Computed values

With r²SCAN, we obtain for CeCr2Si2C (space group P4/mmm, tetragonal) a unscreened plasma energy of free electrons of 2.70 eV, a least unscreened plasma energy over polarisations of 2.45 eV, a lowest plasmon of 17.03 eV, a sunlight absorbed by an opaque piece of 48 %, a daylight through a 10 nm film of 29 % and a width of hyperbolic range of 0.00 eV.
Calculations on Cu4InGa (space group C2/m, monoclinic) with r²SCAN yield a nearest neighbours (Cu–Ga) of 2.42 Å, a nearest neighbours (Cu–Cu) of 2.48 Å and a nearest neighbours (Cu–In) of 2.63 Å.
With r²SCAN, we obtain for K2InPu3O12 (space group C2, monoclinic) an energy above hull of 120 meV/atom, a cohesive energy of 5.01 eV/atom, a density of 5.67 g/cm³ and a formation energy with spin-orbit coupling of -2.438 eV/atom.
With r²SCAN, we obtain for Zr2TiNb (space group Fm-3m) a colour CIELAB (L*) of 72, a colour CIELAB (a*) of 4, a colour CIELAB (b*) of 1 and a colour CIELAB (C*) of 4.
With r2SCAN+U, we obtain for SrCa5Mn4Ga2O16 (space group Pm, monoclinic) a field gradient Vzz (Sr) of 4.10 ×10²¹ V/m², a field gradient's asymmetry (Sr) of 0.65, a quadrupole coupling size (Sr) of 30.2 MHz and a highest NQR line (Sr) of 4.86 MHz.
Calculations on SrPd2Ge (space group P63/mmc, hexagonal) with r²SCAN yield an electrons per atom (filled shells, Pd 4d) of 9.4, a band centre from the Fermi level (filled shells, Pd 4d) of -3.25 eV, an electrons per atom (filled shells, Ge 4s) of 1.5, a band centre from the Fermi level (filled shells, Ge 4s) of -8.99 eV, an electrons per atom (filled shells, Ge 4p) of 3.2 and a band centre from the Fermi level (filled shells, Ge 4p) of -3.13 eV.
With r²SCAN, we obtain for Ba2PdCuAl6 (space group R-3m, rhombohedral) an elastic constant (C11) of 132 GPa, an elastic constant (C12) of 39.5 GPa, an elastic constant (C13) of 29.2 GPa, an elastic constant (C33) of 112 GPa, an elastic constant (C44) of 34.6 GPa and an elastic constant (C14) of -8.5 GPa.
With r²SCAN, we obtain for LaMg2Zn4 (space group I4/mmm, tetragonal) a colour CIELAB (L*) of 89, a colour CIELAB (a*) of -2, a colour CIELAB (b*) of 3 and a colour CIELAB (C*) of 3.